DFT results

According to DFT-PBEsol, Ag1 Cl6 Ga1 K2 (Fm-3m, No. 225) has a lattice parameter along the a axis of 9.980 Å, a mass density of 3.131 g/cm³, a mean nearest-neighbour (NN) spacing of 2.631 Å, a d_min(Cl–first shell) of 2.376 Å and a longest Cl bond length in the first coordination shell of 2.614 Å.

According to PET-OMAD-S (machine-learned potential), Al5 N1 P4 (Imm2, No. 44) (+0.8% uniaxial strain parallel to [010]) has a cell volume per atom of 18.0 Å^3/atom.

According to DFT-PBEsol, LuCl3 (P63/m) (on the lattice of LaCl3) has a static relative permittivity of 19.4.

According to DFT-PBEsol, O6 Sn1 Sr2 Ti1 (Fm-3m, No. 225) ((001) in-plane biaxial strain of +2%, no out-of-plane cell relaxation) has a computed direct gap Eg,dir of 2.985 eV.

At the PET-MAD-S 1.6 (machine-learned potential) level, cesium strontium trifluoride (CsSrF3) (Pm-3m, No. 221) shows a bulk modulus K of 44 GPa.

According to DFT-r2SCAN, Al3 As5 Ga5 P3 (P3m1, No. 156) has a computed direct gap Eg,dir of 1.490 eV.

According to DFT-PBE, Al1 In1 Sb2 (R3m, No. 160) (+0.75% equibiaxial strain in (0001)) has a computed direct gap Eg,dir of 0.416 eV.

According to DFT-PBE, Al5 In1 Sb6 (P31m, No. 157) (+2% equibiaxial strain in (0001)) has an energy relative to the unstrained structure of 8.046 meV per atom and a mean biaxial stress (tension positive) of 1.992 GPa.

According to DFT-PBEsol, As1 F1 V1 (Cmmm, No. 65) (remark: not the ground state) has a computed Eg of 0.00 eV.

At the rigid-ion Morse (force field) level, normal spinel magnesium orthostannate (Fd-3m, No. 227) shows a bulk modulus K of 148 GPa.

At the DFT-PBEsol level, Al2 Ga1 P3 (P3m1, No. 156) shows a hole eff. mass (directional harmonic avg.) of 0.292 mₑ.

At the DFT-PBE level, Mo1 O9 W2 (P-3m1, No. 164) (+3% equibiaxial strain in (0001)) shows a mean biaxial stress (tension positive) of 8.274 GPa.

According to DFT-r2SCAN, Ca3Hf3Si2C2 (P-4m2) has a D(E) averaged from about 0.2 eV below to about 0.2 eV above EF of 0.465 states/eV per atom.

According to HSE06@PBE, SiC (Imm2) (-1.5% biaxial strain in the (001) plane) has a computed Eg of 0.89 eV. In experiments on unstrained SiC (hexagonal, P63mc), the band gap is 2.86 eV (single crystal, 300 K, indirect, optical absorption).

At the DFT-PBEsol level, Ba1 O6 Pb1 Sr1 Ti1 (F-43m, No. 216) shows an electron band mass of 0.37 mₑ.

At the PET-OMAD-S (machine-learned potential) level, Ge1 O6 Si2 (C222, No. 21) (+1% uniaxial strain parallel to [010]) shows a cell volume per atom of 14.7 Å^3/atom.